formula, system, functional, remark, result
bare Mo(110) facet, "reaction Et* → CH2=CH2* + H* (ligand's decomposition on a metal; following C2H6 → Et* + H), 1.12 nm² surface cell", r2SCAN+rVV10, -, d(C–H) at the TS (bond cleaved) 1.60 Å; lower bound on the TS imaginary frequency 945 cm^-1
"unpassivated (010)-oriented NiSi (Pnma axes, with b the smallest lattice constant)", "reaction BuSH → C4H9S* + H* (by C-H scission; BuSH = butanethiol), 1.13 nm² supercell", r2SCAN+rVV10, the slab has a lower form, d_TS(C–H) of the bond cleaved in the reaction 1.61 Å; lower limit of the transition-state imaginary frequency 787 cm^-1
"bare tetragonal W2N(001), of the β-Mo2N type", "reaction SiMe3(NMe2) → C5H14NSi* + H* (by C-H scission, on the surface's metal atoms; SiMe3(NMe2) = (dimethylamino)trimethylsilane), 1.46 nm² cell", r2SCAN+rVV10, a structure isn't fully relaxed; the slab has a lower form, d_TS(C–H) of the bond cleaved in the reaction 1.41 Å; lower limit of the transition-state imaginary frequency 1075 cm^-1; zero-point energy correction to the transition-state energy relative to the separated reactants -0.11 eV
bare Cu(111) facet, "reaction Et* → CH2=CH2* + H* (ligand's decomposition on a metal; following C2H6 → Et* + H), 0.88 nm² surface cell", r2SCAN+rVV10, -, d(C–H) at the TS (bond cleaved) 1.58 Å; lower bound on the TS imaginary frequency 1006 cm^-1
clean (110) facet of W, "reaction Al(iBu)3 → C12H26Al* + H* (by C-H scission; Al(iBu)3 = triisobutylaluminium), 1.48 nm² supercell", r2SCAN+rVV10, -, d_TS(C–H) of the bond cleaved in the reaction 1.62 Å; lower limit of the transition-state imaginary frequency 926 cm^-1
clean (0001) facet of Ru, "reaction BuNH2 → C4H10N* + H* (by C-H scission; BuNH2 = butylamine), 1.01 nm² supercell", r2SCAN+rVV10, -, d_TS(C–H) of the bond cleaved in the reaction 1.55 Å; lower limit of the transition-state imaginary frequency 931 cm^-1; zero-point energy correction to the transition-state energy relative to the separated reactants -0.14 eV
clean (0001) facet of Co, "reaction SiMe2(NMe2)2 → C6H17N2Si* + H* (by C-H scission; SiMe2(NMe2)2 = bis(dimethylamino)dimethylsilane), 0.84 nm² supercell", r2SCAN+rVV10, crowded by its periodic images, d_TS(C–H) of the bond cleaved in the reaction 1.53 Å; lower limit of the transition-state imaginary frequency 851 cm^-1; zero-point energy correction to the transition-state energy relative to the separated reactants -0.10 eV
clean (111) facet of Ir, "reaction BuSH → C4H9S* + H* (by C-H scission; BuSH = butanethiol), 1.02 nm² supercell", r2SCAN+rVV10, -, d_TS(C–H) of the bond cleaved in the reaction 1.49 Å; lower limit of the transition-state imaginary frequency 887 cm^-1
bare (001) face of TiSi₂ in the C54 structure (Strukturbericht notation), "reaction BuSH → C4H9S* + H* (by C-H scission; BuSH = butanethiol), 1.57 nm² supercell", r2SCAN+rVV10, other bonds change too; the slab has a lower form, d_TS(C–H) of the bond cleaved in the reaction 1.61 Å; lower limit of the transition-state imaginary frequency 916 cm^-1
H-covered GaN(0001), "reaction CH3(g) + H* → CH4(g) (abstraction by a radical) at a surface Ga atom, H on three top atoms in four, 1.05 nm² cell", r2SCAN+rVV10, -, transition-state interatomic distance of the C–H bond made in the reaction 1.79 Å; d(Ga–H) at the TS (bond cleaved) 1.77 Å; lower bound on the TS imaginary frequency 653 cm^-1
pristine (100) surface of TiN, "reaction NMe3 → C3H8N* + H* (by C-H scission, on the surface's metal atoms; NMe3 = trimethylamine), 1.16 nm² supercell", r2SCAN+rVV10, -, d_TS(C–H) of the bond cleaved in the reaction 1.71 Å; lower limit of the transition-state imaginary frequency 963 cm^-1; zero-point energy correction to the transition-state energy relative to the separated reactants -0.13 eV
otherwise clean In0.25Ga0.75N(10-10), "reaction CH3* + H* → CH4(g) (recombinative desorption) at two bonded surface atoms (Ga-CH3 and N-H), 1.39 nm² cell", r2SCAN+rVV10, one random arrangement of the alloy, transition-state interatomic distance of the C–H bond made in the reaction 1.37 Å; d(Ga–C) at the TS (bond cleaved) 2.21 Å; d(N–H) at the TS (bond cleaved) 1.44 Å; lower bound on the TS imaginary frequency 1503 cm^-1
H-terminated 4H-SiC(0001) (one H per surface Si atom), "etch step (*C)3SiH + CH3(g) → (*C)3Si• + CH4(g) (CH3• taking H), 0.98 nm² surface cell", r2SCAN+rVV10, on the hexagonally stacked one of this polytype's two terraces, C-H distance at the transition state (a bond that the reaction forms) 1.64 Å; scissile Si–H bond length in the transition structure 1.61 Å; TS imaginary frequency (lower bound) 713 cm^-1
otherwise H-covered Ge(001)-2×1, "reaction Ga(CH3)2* + H* → GaCH3* + CH4(g) (elimination from an adsorbed fragment; the group's CH3 leaves with the other site's H) at neighbouring atoms of two dimers in one row (Ge-Ga(CH3)2 and Ge-H), 2.56 nm² cell", r2SCAN+rVV10, -, transition-state interatomic distance of the C–H bond made in the reaction 1.48 Å; d(Ga–C) at the TS (bond cleaved) 2.16 Å; d(Ge–H) at the TS (bond cleaved) 1.94 Å; lower bound on the TS imaginary frequency 1234 cm^-1
H-covered GaP(001)-2×2, "reaction Al(CH3)3(g) + H* → Al(CH3)2* + CH4(g) (exchange with a surface group; the molecule's C atom bonds to the surface group's H atom, and the rest of the molecule stays on the surface) at a surface P atom, one H on each dimer, 1.18 nm² cell", r2SCAN+rVV10, -, transition-state interatomic distance of the C–H bond made in the reaction 1.50 Å; d(Al–C) at the TS (bond cleaved) 2.11 Å; d(P–H) at the TS (bond cleaved) 1.67 Å; lower bound on the TS imaginary frequency 980 cm^-1
H-terminated In₀.₅Ga₀.₅P(001)-(2×2), "reaction In(CH3)3(g) + H* → In(CH3)2* + CH4(g) (exchange with a surface group; the molecule's C atom bonds to the surface group's H atom, and the rest of the molecule stays on the surface) at a surface P atom, 1 H atom per dimer, A_cell = 1.28 nm²", r2SCAN+rVV10, one random arrangement of the alloy, transition-state interatomic distance of the C–H bond made in the reaction 1.54 Å; d(In–C) at the TS (bond cleaved) 2.36 Å; d(P–H) at the TS (bond cleaved) 1.64 Å; lower bound on the TS imaginary frequency 941 cm^-1
otherwise hydrogen-covered silicon (001)-(2×1) surface with SB steps in the nonrebonded configuration, "reaction CH3* + H* → CH4(g) (recombinative desorption) at two neighbouring atoms of a step's edge (Si-CH3 and Ge-H), 4.73 nm² surface cell", r2SCAN+rVV10, -, transition-state interatomic distance of the C–H bond made in the reaction 1.35 Å; d(Si–C) at the TS (bond cleaved) 2.12 Å; d(Ge–H) at the TS (bond cleaved) 1.97 Å; lower bound on the TS imaginary frequency 1175 cm^-1
clean (111) facet of Pt, "reaction Mo(NMe2)4 → C8H23MoN4* + H* (by C-H scission; Mo(NMe2)4 = tetrakis(dimethylamido)molybdenum), 1.07 nm² supercell", r2SCAN+rVV10, -, d_TS(C–H) of the bond cleaved in the reaction 1.72 Å; lower limit of the transition-state imaginary frequency 567 cm^-1; zero-point energy correction to the transition-state energy relative to the separated reactants -0.04 eV
H-covered AlN(000-1), "reaction Al(CH3)3(g) + H* → Al(CH3)2* + CH4(g) (exchange with a surface group; the molecule's C atom bonds to the surface group's H atom, and the rest of the molecule stays on the surface) at a surface N atom, H on three top atoms in four, 1.00 nm² cell", r2SCAN+rVV10, -, transition-state interatomic distance of the C–H bond made in the reaction 1.28 Å; d(Al–C) at the TS (bond cleaved) 2.28 Å; d(N–H) at the TS (bond cleaved) 1.53 Å; lower bound on the TS imaginary frequency 952 cm^-1
otherwise clean GaAs(111)A-2×2, "reaction CH3* + H* → CH4(g) (recombinative desorption) at two bonded surface atoms (Ga-CH3 and As-H), 1.66 nm² surface cell", r2SCAN+rVV10, -, transition-state interatomic distance of the C–H bond made in the reaction 1.63 Å; d(Ga–C) at the TS (bond cleaved) 2.14 Å; d(As–H) at the TS (bond cleaved) 1.78 Å; lower bound on the TS imaginary frequency 1010 cm^-1